First-principles data

According to optB88-vdW//rev-vdW-DF2, the reaction Ru(Me-amd)(CO)* → Ru(Me-amd)* + CO* on Ru(10-15) (Me-amd: N,N'-dimethylacetamidinate) (remark: the same calculation in rev-vdW-DF2 missed its lab check) has a reaction barrier measured from the adsorbed reactant of 0.10 eV.